Calculated properties

Q: What does r²SCAN give for Ni2GdGe2 (space group I4/mmm, No. 139)?
A: The formation energy is -0.69 eV/atom.